Calculated properties

Crystal  System  Functional  Remark  Core-level N 1s binding energy (from the vacuum level of the adsorbate-free surface, calibrated to one measured line) [eV]
hydroxylated monoclinic HfO2(-111), with 2.3 terminal OH and 2.3 bridging OH per nm²  N atom (bonded to 2 C and Si, and to Hf of the surface) of intact adsorbed SiH3(NMe2), coverage 0.76 per nm²  HSE06 ΔSCF on r²SCAN+rVV10 geometries  its lab check passed, but had no case like this  403.37